Calculations on a scandium-for-zirconium substitution (18-fold site) in Zr2Co12P7 (space group #174) (substituted fraction x = 1/4) with PBEsol+DMFT yield a largest persistent d-electron local moment in the paramagnet of 0.434 μ_B and a largest unscreened (instantaneous) d-shell local moment of 1.448 μ_B. With r2SCAN, we obtain for the InMnF3(100) surface (space group #40) (slab thickness = 4.1 Å) (remark: not the ground state) a VBM depth below vacuum of 5.74 eV. Calculations on FeCuPt3Pd4 (space group #42) with r2SCAN yield a volume per atom of 14.5 Å3/atom. With LDA, we obtain for the PdAl3(100) surface (space group #62) (slab thickness = 10.1 Å) (remark: doubtful: it includes the strain energy of another functional's geometry) a surface energy σ of 1.62 J/m². Calculations on a neutral Cu vacancy in BaPd2Cu3 (space group P6/mmm) (36-atom cell) with r²SCAN+SOC yield a D(E) averaged from about 0.4 eV below to about 0.4 eV above EF of 0.297 states/eV per atom. With HSEsol, we obtain for B2 CoAl (space group Pm-3m) a D(E) averaged from about 0.4 eV below to about 0.4 eV above EF of 0.221 states/eV per atom. With rev-vdW-DF2, we obtain for a gallium-for-gold substitution (6-fold site) in Au3Sb2 (space group #14) (substituted fraction x = 1/18) (remark: doubtful: it includes the strain energy of another functional's geometry) a substitution energy of -0.29 eV. With PBEsol, we obtain for BaCuGe3 (space group #42) a D(E) averaged from about 0.4 eV below to about 0.4 eV above EF of 0.246 states/eV per atom, a polycrystalline shear modulus in the Voigt-Reuss-Hill approximation of 43.40 GPa, a Young's modulus E in the Hill approximation of 107.9 GPa, a Poisson's ratio from the Hill-averaged bulk and shear moduli of 0.243, a polycrystalline longitudinal sound velocity of 4.342 km/s and a S-wave velocity of the polycrystalline material of 2.528 km/s. With r2SCAN, we obtain for a neutral Si vacancy in Hf4NiSi (space group I422) (24-atom cell, from the pure elements) an E_form of 3.60 eV. With r2SCAN, we obtain for a neutral Rb vacancy in vacancy-ordered double perovskite Rb2ZrCl6 (space group Fm-3m) (36-atom cell, from the pure elements) an E_form of 5.97 eV. With r2SCAN, we obtain for the GaBN2(11-20) surface (space group #156) (slab thickness = 5.7 Å) a VBM depth below vacuum of 5.35 eV. Calculations on a neutral As vacancy (site 1 of 2) in Ga6NP3As2 (space group Pm) (24-atom cell, from the pure elements) with PBEsol+D3(BJ) (remark: doubtful: it includes the strain energy of another functional's geometry) yield an E_form of 2.73 eV. Calculations on a neutral iodine interstitial in AcHgO6I (space group #149) (27-atom simulation cell) with HSE06 (remark: doubtful) yield a computed widest band gap in the vicinity of the Fermi level of 1.273 eV. Calculations on a silver-for-zinc substitution (next to 4 Al and 8 Zn) in Zn3Al (space group #123) (substituted fraction x = 1/24) with PBEsol yield a D(E) averaged from about 0.4 eV below to about 0.4 eV above EF of 0.294 states/eV per atom. Calculations on a (100) film of HfZrCoAs (about 10 Å thick (on the ordered crystal's own axes), with Bi for the outermost As) with HSEsol yield a computed VBM–CBM gap of 0.00 eV. Calculations on In6Ga6As11P (space group #38) with r²SCANh yield a volume per atom of 26.4 Å3/atom. With GW (G0W0 from HSE06), we obtain for CaZrNb2O8 (space group #119) a computed VBM–CBM gap of 5.45 eV. With PBEsol, we obtain for the Sc6NiGa5(010) surface (space group #65) (slab thickness = 13.9 Å) a surface energy σ of 1.30 J/m². With vdW-DF2, we obtain for SrPdZnGa (space group #160) a D(E) averaged from about 0.4 eV below to about 0.4 eV above EF of 0.485 states/eV per atom. With PBEsol, we obtain for Au substituting for Cu in CoCu2Al4 (space group C2/m) (1 in 10) a D(E) averaged from about 0.4 eV below to about 0.4 eV above EF of 0.550 states/eV per atom. Calculations on a neutral bismuth monovacancy in Pd5BiSe (space group #123) (28-atom simulation cell) with HSE06 (remark: doubtful: the average over energy may be far from the value at the Fermi level itself, and can even change the other way) yield a D(E) averaged from about 0.4 eV below to about 0.4 eV above EF of 0.452 states/eV per atom. With HSE12, we obtain for the FeSeO4(100) surface (space group #31) (slab thickness = 11.9 Å) (remark: not the ground state; doubtful: the cell isn't fully relaxed) a surface energy σ of 0.36 J/m². Calculations on a neutral arsenic monovacancy in La2AsSe (space group #59) (32-atom simulation cell) with PBEsol yield a D(E) averaged from about 0.4 eV below to about 0.4 eV above EF of 0.512 states/eV per atom. Calculations on Cd substituting for Ag in Au3Ag2Bi3 (space group P63/mcm) (1 in 8) with r2SCAN yield a D(E) averaged from about 0.4 eV below to about 0.4 eV above EF of 0.365 states/eV per atom.